[SevenNet-l3i5 (machine-learned potential)] Sr4SbNbO8 (C2/m): volume = 16.2 Å³ per atom
[r2SCAN meta-GGA] KLiBi2O6 (R3m): volume = 14.9 Å³ per atom
[PET-OMat-S (machine-learned potential)] monoclinic Al8C3Si3 (Cm, no. 8), -2% biaxial strain in the (001) plane: volume = 15.5 Å³ per atom
[DFT (PBEsol)] orthorhombic AsOsP (Pmn2_1, no. 31), at 8 GPa: volume = 15.1 Å³ per atom
[SevenNet-0 (machine-learned potential)] LiZnAlF6 (P-31c): volume = 10.5 Å³ per atom
[PW91] Li2ZrWO6 (R3): volume = 11.0 Å³ per atom
[PBE+D3(BJ)] VSnSe4 (P2/m), +3.6% uniaxial strain along [001]: volume = 22.6 Å³ per atom
[DFT (PBEsol)] GeSi3O8 (Cmmm), -1.6% biaxial strain in the (001) plane: volume = 8.1 Å³ per atom
[PET-OMAD-S (machine-learned potential)] Ru2GeSi (P21), at 4.5 GPa: volume = 13.2 Å³ per atom
[SevenNet-l3i5 (machine-learned potential)] In2GeSiO7 (Cm): volume = 12.9 Å³ per atom
[LAK] orthorhombic scandium lead niobium oxide (ScPb2NbO6) (Amm2, no. 38), -2% biaxial strain in the (001) plane: volume = 14.2 Å³ per atom
[DFT-LDA] CdIn2GeO6 (P-6m2): volume = 12.7 Å³ per atom
[DFT (PBEsol)] tetragonal lead zinc sulfide (PbZn4S5) (I4/mmm, no. 139): volume = 18.1 Å³ per atom
[DFT-LDA] trigonal indium gallium nitride (In5GaN6) (P3m1, no. 156): volume = 14.6 Å³ per atom
[DFT-LDA] rhombohedral intermetallic Fe2Pt3 (R-3m, no. 166), -1% biaxial strain in the (0001) plane: volume = 13.5 Å³ per atom
[DFT (PBE)] orthorhombic As3Ga4P (Pmm2, no. 25): volume = 23.3 Å³ per atom